Computed values

We ran DFT-PBEsol on monoclinic Mg4Te3S in Cm, No. 8 and found that its lowest optical phonon at the zone centre (negative if imaginary) is 37.73 cm⁻¹.
We ran SevenNet-0 (machine-learned potential) on KSrZr2O6 in P4/mmm and found that its lowest optical phonon at the zone centre (negative if imaginary) is -81.40 cm⁻¹.